hydroxylated monoclinic ZrO2(-111), with 4.5 bridging OH per nm², surface O atom (bonded to H and Zr; accepting an H bond from N; 0.4 Å above the adsorbate-free surface's top heavy atom) beside intact adsorbed (3-aminopropyl)triethoxysilane, coverage 0.75 per nm² by r2SCAN on r2SCAN+rVV10 geometries (remark: a bond of the surface opens) => ground-state QTAIM charge of O -1.29 e, q_Bader(O) with the core hole (hole charge included) -0.79 e